Br4 Cs2 I2 Sn1 (space group I4/mmm) was studied in GAM (remark: doubtful), where its mean electronic relative permittivity equals 3.500 and its long-wavelength refractive index (mean over directions) equals 1.871.
Au2 Br4 K5 Rb1 (space group C2) was studied in DFT-PBEsol, where its mean electronic relative permittivity equals 3.029 and its long-wavelength refractive index (mean over directions) equals 1.740.
Within DFT-PBEsol, As2 Ca1 O8 Zr1 (space group C2/m) is found to have a mean electronic relative permittivity of 3.482 and a long-wavelength refractive index (mean over directions) of 1.866.
Ag2 Hg1 S4 Si1 (space group I-42m) was studied in DFT-PBEsol (remark: doubtful), where its mean electronic relative permittivity equals 8.492 and its long-wavelength refractive index (mean over directions) equals 2.914.
I1 Li2 O6 Y1 (space group R-3) was studied in SG4, where its mean electronic relative permittivity equals 3.599, its long-wavelength refractive index (mean over directions) equals 1.897 and its birefringence (extraordinary less ordinary index) equals 0.034.
Within AK13, Ge2 N2 S1 (space group Cmc2_1) is found to have a mean electronic relative permittivity of 4.693 and a long-wavelength refractive index (mean over directions) of 2.166.
Within GAM, NaAg3ZrSe3S (space group R3m) is found to have a mean electronic relative permittivity of 4.907 and a long-wavelength refractive index (mean over directions) of 2.215.
Within DFT-PBEsol, Cd4 S7 Zn3 (space group Imm2) (remark: doubtful) is found to have a mean electronic relative permittivity of 6.310 and a long-wavelength refractive index (mean over directions) of 2.512.
Mg3LuSc2N3O3 (space group C2/m) was studied in HLE16, where its mean electronic relative permittivity equals 6.019 and its long-wavelength refractive index (mean over directions) equals 2.453.
Sc2BiSbO8 (space group Cmmm) was studied in DFT (LDA) (remark: doubtful), where its mean electronic relative permittivity equals 5.362 and its long-wavelength refractive index (mean over directions) equals 2.316.
Within DFT-PBEsol, O12 Sc1 Y7 (space group Pm) is found to have a mean electronic relative permittivity of 4.943 and a long-wavelength refractive index (mean over directions) of 2.223.
MgZn5O6 (space group C2/m) was studied in EV93, where its mean electronic relative permittivity equals 4.626 and its long-wavelength refractive index (mean over directions) equals 2.151.
Mg3 Se4 Zn1 (space group P-43m) was studied in SOGGA, where its mean electronic relative permittivity equals 5.352, its long-wavelength refractive index (mean over directions) equals 2.313 and its birefringence (extraordinary less ordinary index) equals 0.000.
Mg1 O2 Sr1 (space group P3_121) was studied in DFT-PBEsol, where its mean electronic relative permittivity equals 3.409, its long-wavelength refractive index (mean over directions) equals 1.846 and its birefringence (extraordinary less ordinary index) equals 0.012.
C6 Ca3 Mg1 (space group Pm) was studied in DFT-PBEsol, where its mean electronic relative permittivity equals 6.340 and its long-wavelength refractive index (mean over directions) equals 2.518.
WMoO6 (space group Pm) was studied in SG4, where its mean electronic relative permittivity equals 5.713 and its long-wavelength refractive index (mean over directions) equals 2.390.
Nb1 Rb3 S2 Te2 (space group Fmm2) was studied in DFT-PBEsol, where its mean electronic relative permittivity equals 4.470 and its long-wavelength refractive index (mean over directions) equals 2.114.
As1 Be1 Cs4 P1 (space group R3m) was studied in DFT-PBEsol, where its mean electronic relative permittivity equals 5.203 and its long-wavelength refractive index (mean over directions) equals 2.281.
Within SG4, F2 Nb1 S2 (space group P-1) is found to have a mean electronic relative permittivity of 4.504 and a long-wavelength refractive index (mean over directions) of 2.122.
Within DFT-PBEsol, Ba1 Mg3 O6 Sr2 (space group C2) is found to have a mean electronic relative permittivity of 3.519 and a long-wavelength refractive index (mean over directions) of 1.876.
N8 Si3 Sn3 (space group Imm2) was studied in HLE16, where its mean electronic relative permittivity equals 5.914 and its long-wavelength refractive index (mean over directions) equals 2.432.
Within DFT-PBEsol, Li3NbO4 (space group Pmn21) is found to have a mean electronic relative permittivity of 3.271 and a long-wavelength refractive index (mean over directions) of 1.809.
Within DFT-PBEsol, In2AlGa3P4As2 (space group C2) (remark: doubtful) is found to have a mean electronic relative permittivity of 11.46 and a long-wavelength refractive index (mean over directions) of 3.385.
Within DFT-PBEsol, wolframite-type gallium tantalate (space group P2/c) is found to have a mean electronic relative permittivity of 5.076 and a long-wavelength refractive index (mean over directions) of 2.253.